Simulation summary

* Mn₂GeTaSe₆ in P-1: r2SCAN+rVV10 magnetization M 0.00 μB/atom
* VWNi2 in P21/m, no spin: r2SCAN meta-GGA formation energy -0.11 eV per atom